Crystal & Space group & experiment & Functional & Result \\
\hline
Bi$_{18}$Cs$_{2}$N$_{18}$Zr$_{27}$ & C2/m, no. 12 & - & r²SCAN & density 7.63 g/cm³; energy above competing phases 67 meV/atom; cohesive energy 5.53 eV/atom; states at Fermi level 0.35 per eV per atom \\
Ga$_{2}$Mg$_{3}$Ru & Immm, no. 71 & - & r²SCAN & density 4.90 g/cm³; energy above competing phases 38 meV/atom; cohesive energy 3.06 eV/atom; states at Fermi level 0.34 per eV per atom \\
NaCaAlTeO6 & P21 & - & r²SCAN+rVV10 & density 4.94 g/cm³; energy above competing phases 14 meV/atom; cohesive energy 5.05 eV/atom \\
BaIrSi & Cmce, no. 64 & - & PBEsol & density 7.73 g/cm³; energy above competing phases 51 meV/atom; states at Fermi level 0.42 per eV per atom \\
K2W2O7 & P21/c & - & r²SCAN & density 5.78 g/cm³; energy above competing phases -20 meV/atom; cohesive energy 5.81 eV/atom \\
N$_{2}$NaNb & R3, no. 146 & - & r²SCAN & density 3.20 g/cm³; energy above competing phases 62 meV/atom; cohesive energy 5.21 eV/atom \\
Ag$_{2}$HO$_{4}$V & P2$_{1}$, no. 4 & - & optB88-vdW & density 5.04 g/cm³; energy above competing phases 47 meV/atom \\
pyrolusite (MnO$_{2}$) & - & density = 5.026 g/cm³ (pyrolusite, specific gravity), cohesive energy = 4.4716 eV per atom (tetragonal, 0 K) & r²SCAN+rVV10 & density 5.29 g/cm³; cohesive energy 5.13 eV/atom \\
AlLiNi$_{7}$O$_{16}$Zn$_{7}$ & R3m, no. 160 & - & r²SCAN+U & density 6.45 g/cm³; energy above competing phases 69 meV/atom \\
InPt$_{8}$Si$_{7}$Ti$_{8}$ & F-43m, no. 216 & - & PBEsol & density 9.19 g/cm³; energy above competing phases 115 meV/atom; states at Fermi level 0.51 per eV per atom \\
FGeLiO$_{2}$ & Pm, no. 6 & - & r²SCAN+rVV10 & density 4.95 g/cm³; cohesive energy 4.83 eV/atom \\
O$_{3}$Rb$_{2}$Ti & P-1, no. 2 & - & r²SCAN & density 3.65 g/cm³; cohesive energy 5.01 eV/atom \\
O$_{4}$TaV & P2$_{1}$2$_{1}$2, no. 18 & - & r²SCAN+rVV10 & density 7.54 g/cm³; energy above competing phases 39 meV/atom; cohesive energy 7.07 eV/atom \\
La11AgNb4O28 & P1 & - & r²SCAN & density 6.24 g/cm³; energy above competing phases 27 meV/atom; cohesive energy 6.79 eV/atom \\
Ge$_{2}$Ir$_{3}$Pt$_{7}$ & P3m1, no. 156 & - & r²SCAN+rVV10 & density 19.49 g/cm³; energy above competing phases 181 meV/atom; cohesive energy 6.12 eV/atom; states at Fermi level 0.99 per eV per atom \\
Pt$_{4}$Sc & P4/m, no. 83 & - & r²SCAN & density 17.46 g/cm³; energy above competing phases 20 meV/atom; cohesive energy 6.23 eV/atom; states at Fermi level 0.88 per eV per atom \\
Mo$_{7}$N$_{6}$Pd$_{4}$V & R3m, no. 160 & - & r²SCAN & density 9.84 g/cm³; energy above competing phases 23 meV/atom; cohesive energy 5.41 eV/atom; states at Fermi level 0.57 per eV per atom \\
O$_{32}$RaSc$_{16}$Zn$_{7}$ & P-43m, no. 215 & - & r²SCANh & density 4.64 g/cm³; energy above competing phases 58 meV/atom \\
Be$_{15}$Ge$_{15}$N$_{32}$Sc$_{2}$ & P1, no. 1 & - & r²SCANh & density 4.85 g/cm³ \\
Co$_{2}$ScSi$_{2}$Ti & P2$_{1}$/c, no. 14 & - & r²SCAN & density 5.38 g/cm³; energy above competing phases 15 meV/atom; cohesive energy 5.34 eV/atom; states at Fermi level 0.38 per eV per atom \\
O$_{12}$Pt$_{2}$Ru$_{3}$Zn & P-42$_{1}$m, no. 113 & - & r²SCAN & density 8.23 g/cm³; energy above competing phases 13 meV/atom; cohesive energy 4.66 eV/atom; states at Fermi level 0.16 per eV per atom \\
Sr2Cu2ThS5 & C2/m & - & r²SCAN & density 5.13 g/cm³; energy above competing phases -7 meV/atom; cohesive energy 4.97 eV/atom \\
Zr3NbO & Pm-3m & - & r²SCAN & density 7.03 g/cm³; energy above competing phases 96 meV/atom; cohesive energy 6.39 eV/atom; states at Fermi level 0.54 per eV per atom \\
AlAs$_{2}$CuF$_{2}$La$_{4}$ & P6$_{3}$/mmc, no. 194 & - & r²SCAN & density 5.77 g/cm³; cohesive energy 5.08 eV/atom; states at Fermi level 0.706 per eV per atom \\